crystal; space group; observed; functional; result
TlPbTe2Cl2; P-1; -; r2SCAN+rVV10; "theoretical density 6.73 g/cm^3; signed distance to the hull of all other phases (positive above) 47 meV/atom; cohesive energy Ec 2.99 eV/atom; density of states at the Fermi level 0.14 per eV per atom"
Ga2Se3; R3m; Ga2Se3 (phase not stated): cohesive energy = 3.37 eV per atom (heats of formation); r²SCAN; "theoretical density 5.16 g/cm^3; signed distance to the hull of all other phases (positive above) 83 meV/atom; cohesive energy Ec 3.27 eV/atom"
Al2BiLaO6; R3, No. 146; -; r²SCAN; "theoretical density 7.55 g/cm^3; cohesive energy Ec 5.98 eV/atom"
Nb3O13ScSn4; P1, No. 1; -; r²SCAN; "theoretical density 5.50 g/cm^3; cohesive energy Ec 5.92 eV/atom"
CaP2Si; P2_12_12_1, No. 19; -; r²SCAN; "theoretical density 2.52 g/cm^3; cohesive energy Ec 4.20 eV/atom"
BHfTc3; Pm-3m, No. 221; -; r²SCAN; "theoretical density 11.09 g/cm^3; cohesive energy Ec 6.46 eV/atom; density of states at the Fermi level 0.698 per eV per atom"
Ac2CdO4; P42/nmc; -; r²SCAN; "theoretical density 8.65 g/cm^3; cohesive energy Ec 5.67 eV/atom"
MgOs2Zr; Fm-3m, No. 225; -; r2SCAN+rVV10; "theoretical density 12.79 g/cm^3; signed distance to the hull of all other phases (positive above) 287 meV/atom; cohesive energy Ec 6.29 eV/atom; density of states at the Fermi level 1.02 per eV per atom"